{"compound": "Hf₂ZrO₆", "space_group": "P4₂/mnm", "method": "DFT-r2SCAN", "formation enthalpy [eV/atom]": -3.73}
{"compound": "Ba₂In₂O₅ (barium indate)", "space_group": "Ama2", "method": "r2SCAN+U", "modulus of rigidity (G) [GPa]": 43, "Young modulus [GPa]": 114}
{"compound": "Hf₂V₃N₅", "space_group": "C2/m", "method": "DFT-r2SCAN", "calculated VBM–CBM gap [eV]": 0.08}
{"compound": "MoRe₁₆OsAs₄₂", "space_group": "Cm", "method": "r2SCAN+rVV10", "cell volume per atom [A^3/atom]": 16.9}
{"compound": "ZnNiMnO₄", "space_group": "P4₁22", "expt.": "ZnNiMnO4 (spinel, Fd-3m): saturation moment per atom 0.124 μB", "method": "r2SCAN+U", "maximum local magnetic moment [μB]": 2.62, "saturation magnetisation μ_0M_s [T]": 0.16, "energy of the lowest non-ferromagnetic order relative to the ferromagnetic state [meV per magnetic atom]": -17}
{"compound": "CdZnTeSe", "space_group": "R3m", "method": "DFT-HSE06", "calculated smallest valence-to-conduction band separation at the same k-point [eV]": 1.65}
{"compound": "SrZn₄Se₅", "space_group": "P2₁3", "method": "r2SCAN+rVV10", "⟨γ⟩_Wulff [J/m²]": 0.56, "ECS flatness": 1, "particle elongation (Gibbs–Wulff construction)": 1, "equilibrium morphology sphericity": 0.97, "5 nm particle formation energy [eV/atom]": -0.961}
{"compound": "GdAl₃₄BN₃₆", "space_group": "P3m1", "method": "DFT-HSE06", "calculated VBM–CBM gap [eV]": 4.49}